We ran HSEsol on KGaSnSeS$_{3}$ (P1, #1) and found that its calculated direct gap E$_{g}$,dir is 3.027 eV, its m$_{h}$* (harmonic average over directions) is 0.988 mₑ, its Voigt–Reuss–Hill shear modulus is 10.13 GPa, its VRH-averaged elastic modulus E is 25.71 GPa, its ν (Hill average) is 0.269 and its speed of sound (longitudinal, polycrystalline) is 3.074 km/s.